Simulation summary

formula, case, theory, remark, Ga 1s BE shift (initial state only) vs. mean Ga BE of the defect-free film [eV], initial-state chemical shift of the Ga 1s XPS binding energy from the same atom's defect-free value [eV]
amorphous form of InGaZnO4, "Ga atom (bonded to 4 O; 3.35 Å from the defect) at an O vacancy holding two H (charge 0; as two H on metals; the missing O was bonded to 3 In and 1 Zn; nearest metals In at 1.8 Å, Zn at 2.0 Å, In at 2.2 Å, In at 2.6 Å and Ga at 3.5 Å)", r2SCAN meta-GGA, not checked against measurements; a learned potential made the glass; includes a lasting rearrangement of the glass; with the core hole its sign may differ, 0.21, -0.17